Simulation summary

When fcc Cu Σ5 (310)[001] symmetric tilt GB with B on an interstitial site (boron at an areal density of one atom per 0.20 nm² of interface, tensile loading normal to the interface at 0 K, no transverse strain allowed, 40-site bicrystal with a minimum width of 3.6 Å and interfaces 12 Å apart) is calculated with DFT-PBEsol (remark: not checked against measurements; usually a few % past an instability), the ideal tensile strength (the highest normal stress) is 20.2 GPa.